| crystal | space group | system | theory | remark | result |
|---|---|---|---|---|---|
| GaMe3 adsorbed on dried amorphous SiO2, with strained, exposed Si and 1.4 free OH per nm² | - | non-dissociative adsorption, θ = 0.69 nm⁻² | r2SCAN+rVV10 | one small patch, and a learned potential made the glass; the surface is metastable, as it has a lower form; at best metastable, as a reacted form is lower in r2SCAN+rVV10 | adsorbate net charge from Bader analysis -0.02 e; vacuum-level change caused by the adsorbate 0.18 eV |
| InGaZnO4 | P2/m | Al on Ga's site next to Zn on Ga's site, Ga and Zn ordered in rows, charge 0, spin 1/2, about Cs symmetry, nucleus: In with 6 O at 2.15 to 2.23 Å, 4.42 Å from the atom with the most spin, mean of 2 alike | DD-PBE0 on HSE06 geometries | the sign means little, as η is near 1 | indium-115 quadrupole coupling constant eQV_zz/h 153 MHz |
| AlH₃Cl(ads) → AlH₂Cl(ads) + H(ads) on the Ru(0001) surface | - | - | rev-vdW-DF2 | this method missed its lab check | activation energy from the adsorbed reactant 0.08 eV |